Calculated properties

According to SevenNet-0 (machine-learned potential), hexagonal MnAl<sub>5</sub> (space group P-62m) has a min. optical phonon freq. at Γ (imag. as negative) of 118.2 cm^-1.
At the HSEsol level, tetragonal Pt<sub>4</sub>Fe<sub>4</sub>Ga (space group I4/mmm) shows a N(E) within ~0.2 eV of E<sub>F</sub> of 0.348 states/eV per atom, a spin polarisation near the Fermi level of -35.93 % and a highest spin magnetic moment among all atomic sites of 3.382 μ_B.